DFT results

RPA@PBEsol//r2SCAN+rVV10 run on H2S adsorbed on hydroxylated monoclinic HfO2(-111) with 2.3 × 10¹⁴ terminal and 2.3 × 10¹⁴ bridging OH per cm², adsorbed as the whole molecule, 0.76 per square nanometre (remark: not checked against measurements) finished: adsorption energy (negative if bound) = -0.77 eV
ωB97M-V/C-PCM//B3LYP-D4 with no outer waters and a literature proton hydration energy run on the aqueous equilibrium [Hf(OH)4(H2O)2] + H2NSO3⁻ + H⁺ ⇌ [Hf(H2NSO3)(OH)3(H2O)2] + H2O, ligand, in any protonation state: sulfamate (remark: not checked against measurements, and ωB97M-V/SMD's mean absolute error on binding constants is 8.1 log units) finished: log10 of the equilibrium constant at 25 °C = 6.9